Crystal, Symmetry, Theory, Remark, Effective mass of electrons [mₑ]
SnHfSi2O8, No. 65, r²SCAN+rVV10, -, 0.42
CsHSe3, P21, HSE06, -, 0.91
BaLaNaS3 (barium lanthanum sodium sulfide), No. 63, r2SCAN, -, 0.63
Pb5S3Se2, No. 71, LDA, doubtful: the gap is so narrow that the bands may be inverted, 0.11